Simulation summary

- PtNiS4 in P-1: r²SCAN+rVV10 D(E) averaged from about 0.4 eV below to about 0.4 eV above E<sub>F</sub> 0.289 states/eV per atom
- trigonal O<sub>6</sub>SnSrTe in P312, tin-site niobium, 1 of 6 replaced: PBEsol (remark: doubtful: the moment doesn't fit the electron count, so bands are partly filled on this k-mesh) net μ<sub>spin</sub> per cell 0.777 Bohr magnetons, largest local spin magnetic moment μ<sub>spin</sub> 0.180 Bohr magnetons
- WTe2 in P-6m2, sheet, 2 layers: LDA+SOC E<sub>vac</sub> − E<sub>VBM</sub> 4.7 eV
- rhombohedral Fe<sub>9</sub>Nb<sub>2</sub>Zr in R-3m, neutral iron on the niobium site, 36-atom supercell, referenced to the pure elements: PBEsol E<sub>form</sub> 1.2 eV
- tetragonal SnVW(110) surface in I4/mmm, 6.7 Å thick film: WC (remark: doubtful: it includes the strain energy of another functional's geometry) E<sub>surf</sub> 2.1 J/m2
- monoclinic B<sub>2</sub>CaPdPt<sub>6</sub>Sr<sub>2</sub> in C2/m, platinum-site copper, 1 of 18 replaced: PBEsol substitution energy 1.1 eV
- trigonal Au<sub>2</sub>CaSn<sub>2</sub>Sr in P-3m1: optB86b-vdW computed E<sub>gap</sub> 0.0 eV
- monoclinic Cd<sub>5</sub>S<sub>7</sub>Zn<sub>2</sub> in Cm, neutral zinc vacancy defect (site 2 of 2), 28-atom supercell, referenced to the pure elements: PBEsol (remark: doubtful: it relaxed to a cell whose proportions differ from the given one's by over 8%) E<sub>form</sub> 4.1 eV